Computed values

Within DFT (PBEsol), SrLaAuSTe2 in Cmcm is found to have a heat of formation of -1.4 eV/atom.